Computed values

the Gd/GaN(0001) interface was studied in r²SCAN with HSE06 band edges (remark: this method failed its lab check; 4f levels left out), where its electron injection barrier equals 1.19 eV and its hole injection barrier equals 1.97 eV.
lithium niobate-type LiNbO3(11−20) with a Ga(010) overlayer was studied in r²SCAN+rVV10 with HSE06 band edges, where its electron injection barrier equals 0.62 eV.
Within r²SCAN+rVV10 with HSE06 band edges, a hexagonal C(0001)/trigonal Mg4Ta2O9(0001) stack (remark: this method failed a lab check: a barrier's change between two metals on one substrate) is found to have an electron injection barrier of 4.22 eV and a hole injection barrier of 1.67 eV.
a D03 LaMg3(100)/skutterudite IrAs3(100) stack was studied in r²SCAN+rVV10 with HSE06 band edges (remark: this method failed a lab check: a barrier's change between two metals on one substrate), where its electron injection barrier equals 1.03 eV and its hole injection barrier equals -0.30 eV.